With r²SCAN, we obtain for La4RhPt2 (C2/m) an occupation n_5d per Pt atom of 8.9 and a centroid of the occupied Pt 5d PDOS (EF = 0) of -3.74 eV.

Calculations on Sn5(BF4)F9 (P2_1/c) with r2SCAN+rVV10 yield an occupation n_5s per Sn atom of 1.7, a mean energy of the filled tin 5s states measured from the valence band edge of -2.96 eV, an occupation n_5p per Sn atom of 0.9, a mean energy of the filled tin 5p states measured from the valence band edge of -3.31 eV, an occupation n_2p per B atom of 0.8 and a mean energy of the filled boron 2p states measured from the valence band edge of -6.83 eV.

Calculations on Zr4AuC2Bi (P-6m2) with r²SCAN yield an occupation n_4d per Zr atom of 3.0, a centroid of the occupied Zr 4d PDOS (EF = 0) of -2.79 eV, an occupation n_5d per Au atom of 9.6, a centroid of the occupied Au 5d PDOS (EF = 0) of -4.83 eV, an occupation n_2p per C atom of 3.3 and a centroid of the occupied C 2p PDOS (EF = 0) of -3.37 eV.

Calculations on Ba2In2Ge2As (C2/m) with r²SCAN yield an occupation n_5p per Ba atom of 6.0, a centroid of the occupied Ba 5p PDOS (EF = 0) of -13.47 eV, an occupation n_5s per In atom of 1.4, a centroid of the occupied In 5s PDOS (EF = 0) of -4.50 eV, an occupation n_5p per In atom of 1.8 and an occupation n_4s per Ge atom of 1.6.

Calculations on ReN2 (P2_1/c) with r²SCAN yield an occupation n_5d per Re atom of 4.7, a centroid of the occupied Re 5d PDOS (EF = 0) of -4.06 eV, an occupation n_2p per N atom of 3.8 and a centroid of the occupied N 2p PDOS (EF = 0) of -5.16 eV.

Calculations on La3Rh (Pnma) with r²SCAN yield an occupation n_5d per La atom of 2.2, a centroid of the occupied La 5d PDOS (EF = 0) of -1.42 eV, an occupation n_4f per La atom of 0.1, a centroid of the occupied La 4f PDOS (EF = 0) of -1.59 eV, an occupation n_4d per Rh atom of 8.3 and a centroid of the occupied Rh 4d PDOS (EF = 0) of -2.67 eV.

With r²SCAN, we obtain for chalcopyrite AgAlSe2 (I-42d) an occupation n_4d per Ag atom of 9.9, a mean energy of the filled silver 4d states measured from the valence band edge of -2.90 eV, an occupation n_3p per Al atom of 1.6, an occupation n_4p per Se atom of 4.7 and a mean energy of the filled selenium 4p states measured from the valence band edge of -2.75 eV.

Calculations on spinel CdCr2S4 (Fd-3m) with r²SCAN yield an occupation n_4d per Cd atom of 10, a mean energy of the filled cadmium 4d states measured from the valence band edge of -8.06 eV, an occupation n_3d per Cr atom of 4.6, a mean energy of the filled chromium 3d states measured from the valence band edge of -1.95 eV, an occupation n_3p per S atom of 4.8 and a mean energy of the filled sulfur 3p states measured from the valence band edge of -2.72 eV.

With r²SCAN, we obtain for La2PdAg (P2_1/m) an occupation n_4d per Ag atom of 9.7 and a centroid of the occupied Ag 4d PDOS (EF = 0) of -5.41 eV.

With r2SCAN+rVV10, we obtain for MgPt3O8 (R-3m) an occupation n_5d per Pt atom of 7.4, a centroid of the occupied Pt 5d PDOS (EF = 0) of -4.17 eV, an occupation n_2p per O atom of 4.8 and a centroid of the occupied O 2p PDOS (EF = 0) of -3.55 eV.

With r²SCAN, we obtain for La2Pd4InSn (P-3m1) an occupation n_5p per Sn atom of 2.8 and a centroid of the occupied Sn 5p PDOS (EF = 0) of -2.72 eV.

Calculations on Ta8NbW2 (C2/m) with r²SCAN yield an occupation n_5d per Ta atom of 4.0, a centroid of the occupied Ta 5d PDOS (EF = 0) of -1.85 eV, an occupation n_4d per Nb atom of 4.4, a centroid of the occupied Nb 4d PDOS (EF = 0) of -1.69 eV, an occupation n_5d per W atom of 5.0 and a centroid of the occupied W 5d PDOS (EF = 0) of -1.98 eV.

Calculations on CaY2AgAu2Al3 (Amm2) with r²SCAN yield an occupation n_3p per Al atom of 2.6 and a centroid of the occupied Al 3p PDOS (EF = 0) of -2.62 eV.

With r2SCAN+rVV10, we obtain for C12H24CaCl2N6O7 (C2) an occupation n_2p per C atom of 2.6, a mean energy of the filled carbon 2p states measured from the valence band edge of -5.33 eV, an occupation n_2p per O atom of 4.9, a mean energy of the filled oxygen 2p states measured from the valence band edge of -3.65 eV, an occupation n_2p per N atom of 3.7 and a mean energy of the filled nitrogen 2p states measured from the valence band edge of -5.84 eV.

Calculations on Rb5AtCl4 (C2/m) with r2SCAN+rVV10 yield an occupation n_4p per Rb atom of 6.0, a mean energy of the filled rubidium 4p states measured from the valence band edge of -9.75 eV, an occupation n_6p per At atom of 5.7, a mean energy of the filled astatine 6p states measured from the valence band edge of -0.57 eV, an occupation n_3p per Cl atom of 5.8 and a mean energy of the filled chlorine 3p states measured from the valence band edge of -1.80 eV.

With r2SCAN+U, we obtain for Na3Li3CoF8 (C2/m) an occupation n_3d per Co atom of 7.2, a mean energy of the filled cobalt 3d states measured from the valence band edge of -2.15 eV, an occupation n_2p per F atom of 5.8 and a mean energy of the filled fluorine 2p states measured from the valence band edge of -3.58 eV.